Q: What does DFT-PBEsol give for TiSbTe (space group #71)?
A: The incompressibility is 85 GPa.

Q: What does SevenNet-l3i5 (machine-learned potential) give for BaAu3TlIn2 (space group Pm)?
A: The incompressibility is 46 GPa.

Task: estimate the DFT-r2SCAN result for SrCaNH (space group #74).
Answer: incompressibility 52 GPa

Q: What does DFT-r2SCAN give for Mg2CoIrSn2 (space group #115)?
A: The incompressibility is 88 GPa.

Q: What does DFT-r2SCAN give for SnGeCSi5 (space group #16)?
A: The incompressibility is 95 GPa.

Q: What does DFT-PBEsol give for V5Cu (space group #65)?
A: The incompressibility is 193 GPa.

Task: estimate the DFT-PBEsol result for LaZnGe (space group #119).
Answer: incompressibility 78 GPa

Q: What does PET-MAD-S 1.6 (machine-learned potential) give for Hf2CSb (space group #166)?
A: The incompressibility is 133 GPa.

Task: estimate the SevenNet-0 (machine-learned potential) result for Y3ScAl4O12 (space group #6).
Answer: incompressibility 194 GPa

Task: estimate the DFT-PBEsol result for NiAu4Ag (space group P4/mmm).
Answer: incompressibility 169 GPa

Q: What does PET-MAD-S 1.6 (machine-learned potential) give for BaCu4P2 (space group R-3m)?
A: The incompressibility is 86 GPa.

Task: estimate the DFT-PBEsol result for PtAlIn3Ga (space group #24).
Answer: incompressibility 74 GPa